| Formula | Space group | Method | Result | measured |
|---|---|---|---|---|
| Ti₅Re₃OsPd | P4mm, No. 99 | r²SCAN | bulk modulus 225 GPa | - |
| silicon monoselenide | Cmcm, No. 63 | vdW-DF-cx | formation energy -0.25 eV per atom | - |
| MnCo₅Pt₄ | P2₁/m, No. 11 | r²SCAN | formation energy -0.20 eV per atom | - |
| Y₄GaTe₃ | P4₁22, No. 91 | r²SCAN | bulk modulus 59 GPa | - |
| ZrPd₂(1 1 0) surface | I4/mmm, No. 139 | r²SCAN | work function 4.07 eV | - |
| Cs₄PdTe₂Br₂(1 3 0) surface | Cmmm, No. 65 | r²SCAN+rVV10 | surface energy 0.30 J/m² | - |
| Y₄MnS₇ | Cm, No. 8 | r²SCAN+rVV10 | density 4.03 g/cm³; energy above competing phases 23 meV/atom; cohesive energy 5.71 eV/atom | Y4MnS7 (monoclinic, Y5S7 type, C2/m): density = 3.89 g/cm³ (directly measured density) |
| Cs₂Sc₉Te₁₂ | P3̄1m, No. 162 | r²SCAN+rVV10 | density 5.04 g/cm³; energy above competing phases 13 meV/atom; cohesive energy 4.46 eV/atom; states at Fermi level 0.24 per eV per atom | - |